Calculations on O at the (10-12)[1-210] symmetric tilt grain boundary in hcp Ru (interstitial, 1.46 solute atoms per nm²) with r2SCAN yield a minimum O–Ru separation of 1.95 Å, a Bader charge on the oxygen solute of -0.98 e and a grain boundary expansion relative to the clean boundary, measured along the boundary normal of 0.12 Å.